Computed values

[RPBE//rev-vdW-DF2] CoCl₂* + SiH₃* → CoCl* + SiH₃Cl* step on the (110) surface of CoSi₂ with mixed Co/Si termination (remark: this method puts whole depositions too far uphill): surface reaction energy ΔE, each adsorbate in its own cell = 0.00 eV
[rev-vdW-DF2] bond-breaking step CO₂* → CO* + O* on oxygen-precovered iridium (211), 5.5 O nm⁻², simulation cell of 1.09 nm² in the surface plane (remark: not checked against measurements): surface reaction energy ΔE, each adsorbate in its own cell = -0.03 eV
[rev-vdW-DF2] CHCHC(C)CHCH* dissociation into CHCHCCHCH* and C* on Si-terminated HfSi(210), cell axes b < c < a (remark: not checked against measurements; the surface itself rearranges): surface reaction energy ΔE, each adsorbate in its own cell = 0.15 eV
[r2SCAN on r2SCAN+rVV10 geometries] amorphous-phase Si₂N₂O, reaction Si-O + CH3OH → Si-OCH3 + H-O of one molecule with one Si-O bond, representative scissile bond of 1.64 Å, attacked Si center bearing 1 O and 3 N, departing O 2-fold coordinated by Si with a bond angle of 114° (remark: the same calculation in r2SCAN+rVV10 missed its lab check on reaction energies; a learned potential made the glass; other bonds change too; the attacked bond doesn't fully break): ΔE_rxn (vs. free molecule + empty glass, negative = favourable) = 3.08 eV
[RPBE//rev-vdW-DF2] the reaction Rh(acac)(cod)* + H* → Rh(cod)* + Hacac* on Rh(211), Hacac: acetylacetone (enol), acac: acetylacetonate, cod: 1,5-cyclooctadiene (remark: this method puts whole depositions too far uphill): surface reaction energy ΔE, each adsorbate in its own cell = -1.04 eV
[rev-vdW-DF2//r2SCAN+rVV10] α-cristobalite SiO₂(101) with a single-silanol density of 4.9 nm⁻², reaction Sn-O-H* + SiH3(NiPr2) → Sn-O-SiH3* + HNiPr2 (next cycle's ligand exchange; following O-H* + SnCl4 → O-SnCl3* + HCl and then O-SnCl3* + H2O → O-SnCl2(OH)* + HCl and then O-SnCl2(OH)* + H2O → O-SnCl(OH)2* + HCl and then O-SnCl(OH)2* + H2O → O-Sn(OH)3* + HCl; the grafted Sn is bonded to one O and one OH of the surface), periodic cell with a 1.63 nm² cross section (remark: not checked against measurements; other bonds change too; the starting surface has a lower form): ΔE from infinitely separated reactants to infinitely separated products = -1.11 eV, reaction energy ΔE from non-interacting reactants to adsorbed products, desorption not included = -1.93 eV, gaseous product desorption energy = 0.82 eV
[r2SCAN+rVV10//rev-vdW-DF2] reaction Cu(dmap)2* → Cu(CH3N(CH3)CH2C(CH3)O)(dmap)* + H* on Al-terminated θ-CuAl2(001), dmap: 1-dimethylamino-2-propoxide (remark: this method puts whole depositions too far uphill; a bond is so stretched that an adsorbate may be little more than its pieces): surface reaction energy ΔE, each adsorbate in its own cell = 0.46 eV
[r2SCAN+rVV10//rev-vdW-DF2] the reaction AlH3* → AlH2* + H* on Al-terminated NiAl(100) (remark: this method puts whole depositions too far uphill): surface reaction energy ΔE, each adsorbate in its own cell = 0.04 eV
[rev-vdW-DF2] the reaction Ti(cyclo[CCHCHCHCH])(CH3)2(Cp)* → Ti(CH3)2(Cp)* + cyclo[CCHCHCHCH]* on Si-terminated TiSi(210) (axes b < c < a) (remark: this method puts whole depositions too far uphill; an adsorbate's ring lies on the surface, and has nearly left its metal): surface reaction energy ΔE, each adsorbate in its own cell = -0.74 eV
[r2SCAN+rVV10] amorphous-phase CaMgSi₂O₆, reaction Mg-O + HF → Mg-F + H-O of one molecule with one Mg-O bond, at one 2 Å bond picked for a low transition state, with the attacked Mg bonded to 5 O, and the leaving O to 1 Si, 2 Mg and 1 Ca at angles of 93°, 113° and 118° to the bond (remark: this method missed its lab check on reaction energies; a learned potential made the glass; other bonds change too; the search is unsure in glasses with a metal; the molecule splits at another bond first; the attacked bond doesn't fully break): ΔE_rxn (vs. free molecule + empty glass, negative = favourable) = -1.55 eV
[rev-vdW-DF2//r2SCAN+rVV10] β-Si₃N₄(0001) passivated by 6.0 NH₂ and 6.0 NH per nm², etch step (*N)2SiF2 + HCl(g) → (*N)SiClF2 + *NH (HCl breaking the Si-N back bond; once the site has reacted with 1 HF; the site also has a dative bond to *NH2), lateral cell area of 1.50 nm² (remark: not checked against measurements; other bonds change too): ΔE (separated reactants → product, best site) = -0.96 eV
[RPBE//rev-vdW-DF2] the reaction Ru(chd)(CO)3* → Ru(chd)(CO)2* + CO* on Ru(10-11), chd: 1,3-cyclohexadiene (remark: this method puts whole depositions too far uphill): surface reaction energy ΔE, each adsorbate in its own cell = -0.86 eV